First-principles data

Task: estimate the DFT (LDA) result for Ag2MgSiSe4 in I-4.
Answer: cell volume per atom 23.8 Å3/atom